Calculated properties

InGaZnO4 (amorphous, low density, 5.53 g/cm³), Zn atom (neighbours O at 2.00, 2.03, 2.07 and 2.19 Å; H at 1.78 Å; nearest metal Ga at 2.87 Å; 1.78 Å from the defect) at an O vacancy holding one H (charge 0; as H on metal; the missing O was bonded to 1 Ga and 2 Zn; nearest metals Zn at 1.6 Å, Zn at 1.8 Å, Ga at 2.2 Å, Zn at 3.3 Å and Ga at 3.3 Å) | HSE06 on r2SCAN geometries (remark: a learned potential made the glass; this form is never the stable one in HSE06) | s-like net spin within the atom's PAW radius 0.010 electrons | α minus β p-electron population in the atom's PAW sphere 0.009 electrons | d contribution to the atomic spin moment inside the PAW sphere 0.003 electrons
O_i in the interfacial region of SiO2 on Si(110), 9.3 Å into the Si from interface 1, bonded to 2 Si at charge 0, Fermi level at the VBM of Si, against O2 molecules | HISS (remark: one site in one model; not checked against measurements) | formation energy (q = 0) -2.83 eV
TiN (Fm-3m), open-type step running in the [11-2] direction on the (111) facet with titanium termination, one-layer unreconstructed step of the (375) vicinal (terraces 7.4 Å), PBEsol second-ranked edge termination at midway chemical potentials, lowest-coordinated Ti has 2 neighbours, stoichiometric, for the 5-fold Ti atom, 2.53 Å neighbour cutoff | GGA-PBEsol | atomic shift from the bulk-truncated position perpendicular to the vicinal plane (positive toward the vacuum) -0.04 Å | average bond length change relative to bulk -0.5 % | centroid of the occupied d-projected DOS with respect to E_F -3.18 eV
reaction H2* + Br* → HBr* + H* on Si/Ti-terminated C54-TiSi2(131) (axes a < b < c) | harmonic transition-state theory on r2SCAN+rVV10//rev-vdW-DF2 (remark: the same calculation in rev-vdW-DF2 missed its lab check on barriers; DFT didn't follow the whole path) | log10(k_f/s⁻¹) at 200 °C, per site at unit coverages -5.3 | log10(k_f/s⁻¹) at 300 °C, per site at unit coverages -2.2 | log10(k_f/s⁻¹) at 400 °C, per site at unit coverages 0.0 | log10 k_b (s⁻¹ per site, unit coverages) at 300 °C 12.1
oxidative attack of H2O2 on the In–As bond of the In(OH)2(H2O)–AsH2 cluster model of InAs in water, 1 mol L⁻¹ etchant, stepwise oxidation mechanism, no extra explicit waters | ωB97M-V/SMD//B3LYP-D4 (remark: this method missed its lab check; includes the metal's uptake of water; the metal may hold too few waters) | electronic energy of the reactant complex relative to the isolated reactants -54.1 kJ mol⁻¹ | electronic energy of the first intermediate relative to the separated reactants (with the bond whole and no new group other than water on the metal after the oxidant has split) -275.1 kJ/mol | electronic energy of the transition state involving 2 hydrogen transfers (TS2) referenced to the infinitely separated reactants -261.9 kJ mol⁻¹ | electronic energy of the second intermediate relative to the separated reactants (with the bond whole and no new group other than water on the metal after the oxidant has split) -299.0 kJ/mol | electronic energy change from the separated reactants to the third transition state, in which a new In–O bond is formed -285.0 kJ mol⁻¹ | electronic energy of the third intermediate relative to the separated reactants (with the bond whole and a new group other than water on the metal after the oxidant has split) -298.6 kJ/mol
Si(110):H (1 H per topmost Si), ordered monolayer of the alkene C6H12 (Si-H* + R-CH=CH2 → Si-CH2CH2R*, R = butyl), 2-molecule cell, 3.19 molecules/nm² | rev-vdW-DF2 (remark: not checked against measurements) | per-molecule reaction energy ΔE_r (from the uncoated surface and gaseous reactant, ΔE_r < 0 favorable) -1.59 eV | reaction energy per unit area relative to the uncoated surface and gas-phase molecules (negative = favorable) -5.1 eV/nm²
three-coordinated Si defect (2 × Si, 1 × O neighbors) near the interface of Si(001) with HfO2, 0.6 Å into the Si from interface 2, the lower (001) face of Si against HfO2, total charge 0, reaction: Si-H + H2O → Si-OH + H2 | RPBE (remark: one path at one site in one model; not checked against measurements) | E_TS − E_IS 1.49 eV | E_TS − E_FS 2.36 eV | energy change of the reaction (products minus reactants) -0.86 eV
parallel-stacked bilayer WS2 along the AbA BcB → AbA CaC sliding path, -1% in-plane biaxial strain, sites labeled bottom to top, uppercase for anions and lowercase for cations | optB86b-vdW (remark: not checked against measurements) | maximum lateral force per unit area during interlayer sliding 458 MPa
the reaction CH3CH2I* → C2H5* + I* on Ir(111) precovered with 7.8 CO per nm², 1.03 nm² cell | harmonic transition-state theory on rev-vdW-DF2 (remark: this method missed its lab check on clean surfaces' barriers; the layer rearranges into a higher form than its reference, and a lower one may exist; the barrier may be too high, as the path starts above the reactants' lowest state; further bonds break past the saddle) | log10 of the forward rate constant in s⁻¹ at 200 °C 5.0 | log10 of the forward rate constant in s⁻¹ at 300 °C 6.2 | log10 of the forward rate constant in s⁻¹ at 400 °C 7.1 | log10 k_b (s⁻¹ per site, unit coverages) at 300 °C 0.7
IrSi (Pnma), free-standing 1.33 nm diameter [010] nanowire, 32 atoms per repeat, as Ir16Si16 | PBEsol on rescaled r2SCAN geometries (remark: not checked against measurements) | formation energy per atom relative to the parent bulk crystal at 0 K 0.686 eV atom⁻¹ | excess energy normalized by the nominal surface area at 0 K 2.60 J m-2
a-Si:H (10% H, H12Si108 cell), reaction Si-H + H2S → Si-SH + H2 of one molecule with one Si-H bond, averaged over 3 representative bonds | r2SCAN on r2SCAN+rVV10 geometries (remark: barely checked against measurements; a learned potential made the glass; probably about 0.2 eV too low, to judge by coupled cluster on molecules; at some sites it includes the molecule's move from another atom, where it may react more easily) | E_a (from the molecule's lowest state next to the bond) 1.40 eV
zinc-blende GaAs, antisite Ga on the As sublattice complexed with a Zn substitutional on Ga, charge 0, spin 1/2, about Cs symmetry, nucleus: Ga with 1 Ga at 2.40 Å and 3 As at 2.44 to 2.49 Å, 2.4 Å from the atom with the most spin | PBEsol on HSE06 geometries (remark: probably depends on the cell's size; rough, as it's sensitive to the k-mesh; the isotropic part lacks core polarization) | isotropic hyperfine parameter a(⁶⁹Ga) -41.4 MHz | Ga-69 dipolar hyperfine constant A_dip (A∥ = A_iso + 2A_dip) -0.65 MHz
indium gallium oxide (amorphous, 3 In per 1 Ga), O atom (bonded to 3 In; 3.12 Å from the defect) at an O vacancy (charge 0; the missing O was bonded to 3 In and 1 Ga; nearest metals In at 1.7 Å, In at 2.0 Å, Ga at 2.4 Å, In at 2.7 Å and In at 3.6 Å) | HSE06 on r2SCAN geometries (remark: such values missed their lab check; a learned potential made the glass) | ¹⁷O QCC (C_Q) 5.34 MHz
Ti2CN (I41/amd), Nb diffusing by the vacancy mechanism, ordered compound, not a random alloy, X_Ti–V_Ti pair (X = migrating atom) | optB86b-vdW on r2SCAN geometries (remark: not checked against measurements) | solute–vacancy binding energy (positive = attractive) 0.21 eV
zinc-blende InP, antisite P on the In sublattice complexed with antisite P on the In sublattice, energetically preferred configuration in each charge state | DD-r2SCAN | P_min (q = 0), lowest principal value of the elastic dipole tensor P_ij (P > 0 for expansion) -20.4 eV | middle principal value of the elastic dipole tensor P_ij at q = 0 (positive = expands the crystal) -11.1 eV | largest principal value of the elastic dipole tensor in charge state 0 (positive for lattice expansion) -0.8 eV
TaSi2 (P6222), S at an interstitial site, lowest-energy S defect, S replaces Si by kick-out, CN = 3 Si + 4 Ta, off-lattice displacement of host Si | r²SCAN | shortest S-Si interatomic distance 2.14 Å | shortest S-Ta interatomic distance 2.44 Å | off-center displacement of S from the vacancy at the nearest ideal Si site 0.67 Å
Fe(110) with a single adatom, reaction Fe* + CH3COOH(g) → Fe(CH3COO)(g) + 0.5 H2(g) at the added Fe atom (originally bonded to 4 Fe), A = 1.44 nm² per surface cell | RPBE//r2SCAN+rVV10 (remark: not checked against measurements) | energy of the overall reaction per atom removed 2.60 eV
ZnTe (F-43m), In on Zn's site, charge +1, no free-carrier scattering, 1e20 defects/cm³ | r2SCAN + T-matrix and Boltzmann transport (remark: this method missed its lab check on dopants that give free carriers; the defect's scattering is probably a little low; the change in the bonds probably reaches beyond the atoms calculated) | defect contribution to the mean phonon scattering rate at 0.5 THz 0.030 ns⁻¹ | defect contribution to the mean phonon scattering rate at 1 THz 1.0 ns⁻¹ | defect contribution to the mean phonon scattering rate at 1.5 THz 21 ns⁻¹ | defect contribution to the mean phonon scattering rate at 2 THz 14 ns⁻¹
Pt(111)/w-AlN(0001)/Pt(111) capacitor in short circuit, 8 cation planes thick, fcc Pt strained to fit the film, abrupt single-domain model, with 1 N removed and 1 O added for each outermost cation at its top interface, at the bottom electrode | r2SCAN+rVV10 (remark: this method missed its lab check; an electrode reconstructed; includes any change in the interface's bonding) | switching-induced shift of the electron injection barrier (P away from minus toward the electrode) -0.09 eV | effective screening length of the electrodes -0.003 Å
ligand redistribution SiF4(g) + AlI3(g) → SiF3I(g) + AlFI2(g) | r2SCAN-D4//ωB97X-D3(BJ) (remark: not checked against measurements) | enthalpy of reaction at 298 K 45.6 kJ mol⁻¹
the aqueous conversion of [Cd(C2H8N2)(OH)(H2O)3]⁺ (octahedral, singlet, ligand bound by 2 amine N) to [Cd(C2H8N2)(OH)(H2O)2]⁺ (trigonal bipyramidal, singlet, ligand bound by 2 amine N), balanced by liquid water; ligand, in any protonation state: ethylenediamine | ωB97M-V/SMD//B3LYP-D4 with 12 explicit outer waters and a learned potential's vibrations (remark: not checked against measurements; unsure by about 10 kJ/mol) | standard ΔG at 25 °C 21.0 kJ mol⁻¹
quartz (SiO2) (P3221), Al substitutional on Si complexed with an As substitutional on Si, energetically preferred configuration in each charge state | HSEsol (remark: the pair may not be bound; not checked against measurements) | algebraically smallest eigenvalue of P_ij, the elastic dipole tensor, in the -2 charge state with E_F at the valence-band edge (positive if the crystal expands) -1.6 eV | intermediate principal value of the elastic dipole tensor (positive = expansive) for charge state -2, Fermi level at the VBM 2.9 eV | maximum eigenvalue of the elastic dipole tensor P_ij for q = -2 and E_F = E_VBM (positive = expansive) 14.3 eV
indium zinc oxide (amorphous, 1 In per 3 Zn), O atom (bonded to 2 In and 2 Zn; 2.12 Å from the defect) at an O vacancy holding one H (charge -1; as H on metal; the missing O was bonded to 3 In and 1 Zn; nearest metals In at 1.6 Å, In at 2.0 Å, Zn at 2.3 Å, In at 2.7 Å and In at 3.6 Å) | HSE06 on r2SCAN geometries (remark: such values missed their lab check; a learned potential made the glass; it may ionize in a larger cell; metals trap two of the electrons, and in HSE06 such forms are almost never as stable as charge +1; the sign means little, as η is near 1) | ¹⁷O QCC (C_Q) -2.45 MHz
BN (F-43m), S substitutional on N complexed with a B monovacancy, charge -1, spin 1/2, about C3v symmetry, nucleus: N with 4 B at 1.57 Å, 2.87 Å from the atom with the most spin, mean of 3 alike | PBEsol on HSE06 geometries | ¹⁴N isotropic hyperfine coupling constant 3.69 MHz | dipolar hyperfine coupling T of ¹⁴N (A∥ = A_iso + 2T) 1.09 MHz | ¹⁴N nuclear quadrupole coupling constant 0.19 MHz | local spin population from Voronoi analysis 0.018 electrons
wurtzite AlN, Hf substitutional on Al complexed with a Sc substitutional on Al, charge 0, spin 1/2, about C1 symmetry, nucleus: Sc with 4 N at 2.05 to 2.11 Å, part of the defect and with the most spin | PBEsol on HSE06 geometries | local spin population from Voronoi analysis 0.288 electrons
reaction Al(C2H5)(dmap)* → Al(dmap)* + C2H5* on Al-terminated NiAl(100), dmap: 1-dimethylamino-2-propoxide | RPBE//rev-vdW-DF2 (remark: the barrier may be far too high, as the path may not begin at the reactant's lowest pose; no saddle, as the path falls straight to the products) | proposed-path barrier height above the adsorbed initial state 0.28 eV
alpha-GaN, F substitutional on N complexed with a Sc substitutional on Ga, defect charge +2, Cs point symmetry | HSE06 at r2SCAN's lattice | bond length r(F–Sc) in the defect centre 2.080 Å
Zr(OSiH3)2(OH)-OSiH3 + HF2⁻ reaction in water (Zr–O bond breaking, Zr silicate cluster model), 3 extra explicit H2O, [etchant] = 1 M, incoming ligand coordinates to the metal first | ωB97M-V/C-PCM//B3LYP-D4 (remark: this method missed its lab check; includes the metal's uptake of water; the metal may hold too few waters; forms with a further bridge, which can be much lower, were left out) | Gibbs free energy of the third intermediate (bond intact, new non-water ligand on the metal) relative to the separated reactants at 25 °C -97.3 kJ mol⁻¹ | free energy of the Zr–O bond-breaking transition state TS4 relative to the isolated reactants at 25 °C -55.2 kJ mol⁻¹ | G(product complex) − G(separated reactants) at 25 °C -96.7 kJ mol⁻¹
amorphous La2Si2O7, reaction Si-O + HBr → Si-Br + H-O of one molecule with one Si-O bond, at one 1.61 Å bond picked for a low transition state, with the attacked Si bonded to 4 O, and the leaving O to 1 Si and 2 La at angles of 97° and 113° to the bond, before the molecule comes | r2SCAN+rVV10 (remark: a learned potential made the glass) | Bader effective charge of the Si being attacked 3.21 e | Bader effective charge of the departing O atom -1.54 e
gas-phase protonolysis TS for BBr(OH)2 + H2O → B(OH)3 + HBr, singlet reaction channel | ωB97X-D3(BJ) | r(B–Br) for the bond being broken 2.55 Å | Mayer bond order (MBO) of the B–Br bond being broken 0.49 | r(H–O) for the bond being broken 1.05 Å | Mayer bond order (MBO) of the H–O bond being broken 0.70 | bond-forming B···O distance 1.54 Å | B–O Mayer bond order (forming bond) 0.85
clean β-Ga2O3(010), ordered monolayer of the alcohol C12H26O (R-OH → RO* + H*, R = dodecyl, H* on a surface anion), 2-molecule cell, 2.91 molecules/nm² | r2SCAN+rVV10 on rev-vdW-DF2 geometries (remark: this kind of calculation missed its lab check; such changes were mostly too negative) | coating-induced vacuum level shift without band bending -1.35 eV
clean (110) surface of tantalum, N atom (bonded to 2 C and Si, and to Ta of the surface) of intact adsorbed SiMe3(NMe2), surface coverage 0.81 nm⁻² | r2SCAN ΔSCF on r2SCAN+rVV10 geometries (remark: not checked against measurements) | core-level N 1s binding-energy shift (relative to N bonded to 2 C and Si in gaseous SiMe3(NMe2), after adding the adsorbate-free surface's work function) 0.87 eV | N 1s BE shift (initial-state only, adsorbate-free surface WF added, vs. N bound to 2 C and Si in TMSDMA gas) 3.25 eV | N 1s final-state shift relative to N bonded to 2 C and Si in gas-phase DMATMS (vacuum-referenced by adding the adsorbate-free surface's work function) -2.38 eV